Calculated properties

Formula & Case & Functional & Remark & Result \\
\hline
gas-phase electron-impact dissociative ionization V(O)H + e⁻ → O⁺ + VH + 2e⁻ & - & PBE0-D3(BJ)//ωB97X-D3(BJ) & not checked against measurements & thermochemical onset at 0 K 19.89 eV \\
a-Si2N2O & reaction Si-O + H2O → Si-OH + H-O of one molecule with one Si-O bond, at one 1.63 Å bond picked for a low transition state, with the attacked Si bonded to 3 O and 1 N, and the leaving O to 2 Si at an angle of 122° to the bond, in the product & r²SCAN+rVV10 & a learned potential made the glass; the attacked bond doesn't fully break & Bader charge on the attacked Si atom 3.21 e; Bader charge on the leaving O atom -1.52 e; AIM charge on the oxygen atom from the reactant molecule -1.43 e; QTAIM charge of the transferred H atom 0.68 e \\
O dangling bond backed by one Hf near the amorphous HfO2/monolayer MoS2 interface & 2.0 Å into the amorphous HfO2 from interface 1 & TASK & one site in one model; the same calculation in HSE06 missed its lab check & effective correlation energy U (negative for negative-U behavior), charge state 0 0.22 eV \\
clean Ru(0001) & reaction [C11H19O2]* + HfCp(NMe2)3 → NMe2* + [C11H19O2]Hf(C5H5)(NMe2)2* (HfCp(NMe2)3 = (cyclopentadienyl)tris(dimethylamido)hafnium) at a full inhibitor layer of 2,2,6,6-tetramethyl-3,5-heptanedione (enol) (bound by Hthd → C11H19O2* + ½ H2; 1.9 per nm²), 1.57 nm² cell, gas at 10 Pa & transition-state theory on rev-vdW-DF2//r²SCAN+rVV10 & not checked against measurements; from a constrained structure, not a true saddle; with estimated vibrations & log10(k/s⁻¹) from the adsorbed state at 250 °C -20.2 \\
amorphous InGaZnO4 of low density (5.24 g/cm³) & O atom (bonded to 2 Ga and 1 Zn; to 2 Ga and 2 Zn without the defect; 2.93 Å from the defect) at interstitial H (charge +1; as a hydroxyl; nearest metals Zn at 2.6 Å, Zn at 2.6 Å, In at 2.8 Å, In at 2.9 Å and Ga at 3.2 Å) & r2SCAN & not checked against measurements; a learned potential made the glass; without the cell's charged background, about 0.2 eV higher per unit of positive charge; with the core hole its sign may differ & initial-state O 1s core-level shift (CLS) from the mean O binding energy in the defect-free film 0.39 eV; O 1s BE shift (initial state only, same atom, defective minus pristine) -0.28 eV \\
TiN(001)/P4mm-BaTiO3(001)/TiN(001) capacitor under short-circuit boundary conditions & 16 cation planes thick, ending in TiO2 below and BaO above, rock-salt TiN strained to fit the film, abrupt single-domain model, polarized toward the top interface & spin-polarized r²SCAN+rVV10 on geometries relaxed without spin & the same calculation in HSE06 missed its lab check; the electrode is strained by up to 6.1%; carriers spilled into the film in r2SCAN+rVV10, so barriers and fields reflect a pinned band edge, not the interface & electron barrier Φe at the interface with negative bound polarization charge -0.02 eV; electron barrier height for polarization directed toward the interface -0.21 eV; hole barrier height for polarization directed away from the interface 2.24 eV; EF − EV at the interface that the polarisation points towards 2.43 eV \\
H_i in a-In-Ga-Zn-O (In:Ga:Zn = 4:2:3) & - & DD-PBE0 & a learned potential made the glass; not checked against measurements; in r2SCAN it would probably ionise first at some sites & SD over sites of the lowest one-hop barrier, H moving among the metal atoms, q = -1 0.45 eV \\
bare silicon (001) surface with a 2×1 reconstruction & band of the bend of SiH bonded to three Si (2 modes per cell) at the reacting site after the step GeH4(g) → GeH3* + H* (at the two atoms of one dimer (bare Si and bare Si)), 2.4 nm² cell & PBEsol & the product may have lower forms & intensity-weighted mean harmonic frequency 581 cm^-1 \\